DFT results

Task: estimate the DFT (PBEsol) result for Fe2Pd2Ni5 (space group C2/m, No. 12) (+3% (010) biaxial strain).
Answer: DOS within ~0.2 eV of E_F 0.858 states/eV per atom, spin polarization near the Fermi level -62.08 %, largest single-site spin moment (m_max) 2.919 μB, ΔE vs. the undeformed cell 12.14 meV per atom and average in-plane stress (σ_xx + σ_yy)/2 (tensile > 0) 5.064 GPa